First-principles data

We ran r2SCAN+rVV10 with HSE06 band edges on a terbium vacancy defect (VTb) in Rb₂TbScTe₄ [#10] (in the growth that favours it most) (remark: further charges may be stable) and found that its E_form (E_F at midgap) is 1.82 eV. When a chlorine-for-fluorine substitution (ClF) in C₁₈H₆F₆N₂O₄ [#14] (site 4e at 0.33 0.02 0.72, in equilibrium with the phases into which the crystal would decompose) is calculated with r2SCAN+rVV10 with HSE06 band edges, the ΔE_f(q = 0) with the Fermi energy at the VBM is 0.85 eV.